DFT results

gallium oxide in C2/m, isostructural with β-Ga2O3, a > c > b, 104° between a and c, shear plane (100), shear direction [010], remaining stresses relaxed by r2SCAN meta-GGA (remark: past the first instability in r2SCAN) => d(Ga–O) of the most stretched bond at shear strain γ = 15.8% 2.229 Å